GaLuO₃ (P6₃/mmc), (112̄0)-plane biaxial strain: -2.4%
functional: HSE06@PBE
calculated band-gap energy: 4.32 eV